Calculated properties

Within RPBE on r²SCAN+rVV10 geometries, lone tungsten atom on a free-standing one-layer 1H-MoSe₂ membrane with a small pore of two neighbouring missing Se columns (remark: the same calculation in r2SCAN+rVV10 missed its lab check) is found to have a transition-state energy relative to the isolated atom, for passage through the sheet of -4.98 eV and a ΔETS for passing through the sheet (ref. adatom on pristine sheet) of -4.00 eV. the attack of aqueous F⁻, accompanied by NH₄⁺, on SiGe (modeled by the Si(GeH₃)(OH)₂-GeH₃ cluster) with rupture of the Si–Ge bond (3 additional explicit water molecules, 1 M preassociated etchant, associative pathway) was studied in LC-ωPBE-D3(BJ)/SMD//B3LYP-D4 (remark: this method missed its lab check), where its ΔG(separated reactants → reactant complex) at 25 °C equals 9.1 kJ mol⁻¹, its ΔG‡(TS1) vs. separated reactants (Si–F formation, 25 °C) equals 45.3 kJ mol⁻¹, its Gibbs energy change from the separated reactants to the first intermediate (adduct) at 25 °C equals 28.9 kJ mol⁻¹, its G_rel(TS2) at 25 °C (Si–Ge bond rupture, isolated reactants = 0) equals 53.9 kJ mol⁻¹, its Gibbs energy of the 2nd intermediate with respect to the infinitely separated reactants at 25 °C (bond ruptured, new group attached to the centre) equals 37.8 kJ mol⁻¹ and its Gibbs energy ΔG of transition state 3 (hydrogen transfer step) with respect to infinitely separated reactants at 25 °C equals 36.6 kJ mol⁻¹. An O atom (bonded to 2 In and 2 Zn; 3.51 Å from the defect) at interstitial H (charge -1; as a hydroxyl; nearest metals Ga at 2.4 Å, Ga at 2.5 Å, In at 2.6 Å, Zn at 3.0 Å and In at 3.1 Å) in amorphous phase of In-Ga-Zn-O with 5:1:3 cation stoichiometry was studied in r2SCAN (remark: such values missed their lab check; a learned potential made the glass; it may ionize in a larger cell; metals trap two of the electrons, and in HSE06 such forms are almost never as stable as charge +1; includes a lasting rearrangement of the glass), where its ¹⁷O C_Q equals 3.80 MHz and its η (EFG) equals 0.34. Within LAK on r²SCAN geometries, the P-4m2 phase of Si₃Ge in which boron substitutes for 4.17% of the silicon atoms (1.5×10²¹ dopants per cm³) (ordered alloy, periodic array of neutral dopants, site beside 4 Si, at the undoped r2SCAN lattice, site symmetry -42m, no spin-orbit coupling) (remark: the same calculation in HSE06 missed its lab check; another form is close in energy, and other methods may prefer it) is found to have a computed shift in bandgap energy from the undoped to the doped crystal (host-like band edges) of -0.097 eV. the gas-phase dissociation HfBr(NMe2)2⁻ → HfBr(NMe2)⁻ + NMe2 was studied in ωB97M-V//ωB97X-D3(BJ) (remark: not checked against measurements), where its dissociation energy at 0 K equals 3.67 eV. o-HfO₂ (Pca2₁, polar) ((101) film at +2% in-plane biaxial strain, single-domain switching, polar and nonpolar (spacer) layers trading places) was studied in r²SCAN+rVV10 (remark: not checked against measurements; another path to the same state is lower), where its energy barrier for polarization reversal equals 76.9 meV per formula unit. the dissociation of adsorbed CHNH into adsorbed CH and NH on Si-terminated ZrSi₂(021) (lattice parameters c < a < b) was studied in rev-vdW-DF2 (remark: not checked against measurements), where its reaction energy with each species adsorbed separately equals -1.28 eV. Within r²SCAN+rVV10, polar o-Hf₀.₅Zr₀.₅O₂ with 6.25% of the cations replaced by Y and 1.56% of the O sites left vacant as compensation (uniform switching with polar-spacer interchange, (001) film, ε_biax = +2%, one quasirandom Hf₁₅Zr₁₅Y₂O₆₃ cell) is found to have a transition-state cell volume normalised by the number of cation sites of 35.09 Å³ and a computed bandgap (at the transition state) of 3.8 eV. the gas-phase electron-impact dissociative ionization e + Mo(C₄H₆)(CO)₄ → Mo(C₄H₆)(CO)₃⁺ + CO + 2e (ligand: butadiene) was studied in B2GP-PLYP-D3(BJ)//ωB97X-D3(BJ) (remark: not checked against measurements), where its thermodynamic energy threshold E_thr at 0 K equals 9.04 eV. Within r²SCAN+rVV10, perovskite BaSnO3 ((001) film at +3% biaxial strain, space group Fmmm) (remark: not checked against measurements; its symmetry isn't settled) is found to have a fractional contribution of oxygen to the valence band edge of 0.99, a fraction of Sn character at the bottom of the conduction band of 0.69 and a fraction of O character at the bottom of the conduction band of 0.31. Within ωB97M-V//ωB97X-D3(BJ), an intermediate of the gas-phase ligand exchange Nb((CH3)3CN)(N(CH3)2)3 + AlH3 → NbH((CH3)3CN)(N(CH3)2)2 + AlH2(N(CH3)2) (singlet state, after bond formation but before bond cleavage) (remark: not checked against measurements) is found to have a ΔH_298 with respect to the isolated reactants of -161.0 kJ mol⁻¹. Within PBE0-D3(BJ), the gas-phase reaction Si(iBu)(NMe2)3 → SiH(NMe2)3 + Me2C=CH2 (remark: not checked against measurements) is found to have an enthalpy of activation at 298 K (one step) of 304.8 kJ mol⁻¹ and a molar entropy of activation for one step at 298 K and 1 bar of -13 J/(mol K). B at the Σ9 (114)[11̄0] symmetric tilt grain boundary in bcc Mo (solute in interstitial positions, 4.75 per nm² of boundary area) was studied in PBEsol + Landauer transport (remark: the same calculation in r2SCAN missed its lab check on pure metals' clean boundaries), where its added area-specific resistance vs. the undoped boundary equals 0.17 fΩ m², its area-specific resistance equals 1.01 fΩ m², its mean electron reflectance equals 56.2 % and its area-normalized Landauer conductance equals 0.5555 ×10¹⁵ S/m². Gd-doped wurtzite GaN with Gd on 16.7% of cation sites ((0001) layer under equibiaxial strain of -3%, one Ga₄₀Gd₈N₄₈ special quasi-random cell, domain-wall-free polarity inversion through the h-BN-like layered structure) was studied in HSE06 on r²SCAN+rVV10 geometries (remark: 4f levels left out), where its computed bandgap (at the transition state) equals 2.3 eV. Within rev-vdW-DF2, BCl₃ adsorbed on the clean RuAl(110) surface (not dissociated, surface concentration 1.00E14 cm-2) (remark: the same calculation in r2SCAN+rVV10 missed its lab check; at best metastable, as a reacted form is lower in r2SCAN+rVV10) is found to have a binding energy to the surface (negative if bound) of -0.71 eV. the gas-phase reaction Sn(tBu)Cl3 → SnHCl3 + Me2C=CH2 was studied in ωB97M-V//PBE0-D3(BJ) (remark: not checked against measurements), where its enthalpy of activation at 298 K (one step) equals 317.2 kJ mol⁻¹, its single-step barrier height in Gibbs free energy at 298 K and 1 bar equals 317 kJ mol⁻¹, its single-step barrier height in Gibbs free energy at 500 K and 1 bar equals 317 kJ mol⁻¹ and its single-step barrier height in Gibbs free energy at 700 K and 1 bar equals 316 kJ mol⁻¹. Within LAK on r²SCAN geometries, an In atom (bonded to 5 O; to 6 O without the defect; 2.57 Å from the defect) at an O vacancy (charge +2; the missing O was bonded to 3 In and 1 Zn; nearest metals Zn at 2.1 Å, In at 2.4 Å, In at 2.6 Å, In at 2.7 Å and Zn at 2.8 Å) in amorphous In-Zn mixed oxide with a molar In-to-Zn ratio of 1:1 (remark: such values missed their lab check, which had only other elements; a learned potential made the glass; the sign means little, as η is near 1) is found to have a ¹¹⁵In quadrupolar coupling constant C_Q of -152 MHz. Within r2SCAN, Sc_Ga-Hᵢ in wurtzite gallium mononitride (charge +1, Cs symmetry, atom: the defect's H, with 1 N as neighbours) is found to have a d(H···N) to the closest acceptor that N–H points towards of 2.23 angstrom, a N···N separation in the N–H···N contact with the nearest acceptor that the bond faces of 2.94 angstrom and a donor–hydrogen–acceptor angle for N–H and the nearest acceptor it faces (N) of 125 deg. Within LDA on PBEsol geometries, randomly placed Al atoms on Mo sites in Mo2N (space group I41/amd) (12.0 per 100 lattice sites, or 18% of the Mo sites) (remark: the perfect host distorts too; even the perfect host changes shape in PBEsol, so it may not keep this structure) is found to have a density of states at the Fermi level of 0.48 states/(eV atom). SiH4 adsorbed on bare Ta(110) (coverage 0.81 per nm², reacted: split into SiH (on Ta) and 3 × H (on Ta), 3 Si-H bonds opened) was studied in vdW-DF2 (remark: the same calculation in r2SCAN+rVV10 missed its lab check), where its reaction energy for chemisorption from the gas, with reaction at the surface (negative = exothermic) equals -2.77 eV. the gas-phase silylation reaction TiF₄ + SiH₂Cl₂ → Ti(SiHCl₂)F₃ + HF was studied in PBE0-D3(BJ)//ωB97X-D3(BJ) (remark: not checked against measurements), where its activation enthalpy ΔH‡ at 298 K for the singlet pathway from isolated reactants equals 198.6 kJ mol⁻¹. the gas-phase ion-pair formation e⁻ + GaMePh → GaPh⁺ + CH3⁻ + e⁻ was studied in B2GP-PLYP-D3(BJ)//ωB97X-D3(BJ) (remark: not checked against measurements), where its thermodynamic energy threshold E_thr at 0 K equals 9.02 eV. Within PBEsol ΔSCF on r²SCAN+rVV10 geometries, an N atom (bonded to 2 C and Ga; accepting an H bond from O; one of 2 alike) of intact adsorbed Ga(NMe2)3 on α-cristobalite SiO2(101) with 4.9 single silanols per nm² (coverage 0.61 per nm²) (remark: its lab check passed, but had no case like this; at best metastable, as a reacted form is lower) is found to have a N 1s core ionization energy (relative to the vacuum level of the surface with no adsorbate, calibrated using one experimental peak) of 404.22 eV. Within DD-RSH-CAM, Ge on S's site in 2H-WS2 (space group P63/mmc) is found to have a highest thermodynamically stable charge state of 0.00 e and a lowest thermodynamically stable charge state of -2 e.